Compound	Symmetry	Functional	Volume [Å³/atom]
ordered TlSn₀.₅Ge₀.₅Cl₃	Cm, #8	r²SCAN+rVV10	31
Pt₆NiMo	P4/mmm, #123	r2SCAN	15
Sc₆CO₅	C2/m, #12	r2SCAN	11
Ga₄Zn₄Y₃	Immm, #71	r2SCAN	19
Hf8FeZn2	C2/m	r2SCAN	20
La2InGa2	C2/m	r2SCAN	27
Ba2YMnS5	Cmc21	r²SCAN+rVV10	26
InZn₃Pd₄Ba₂	P4̄m2, #115	r2SCAN	22
Rb3ZnF6	I4/m	r2SCAN	18
Sn₄Y₁₀C₃	I4/mmm, #139	r2SCAN	24
Ga₃ZnBa₂Ge₄	P4̄m2, #115	r2SCAN	23
K₄HI₂Cl	P2/m, #10	r²SCAN+rVV10	35
BiInZn	F4̄3m, #216	r²SCAN+rVV10	26
C₁₀H₁₂Cu₂N₁₀O₂	P2₁/c, #14	r²SCAN+rVV10	10
PtCoLiS₄	Imma, #74	r2SCAN	17
YCuSe2	P-421m	r2SCAN	23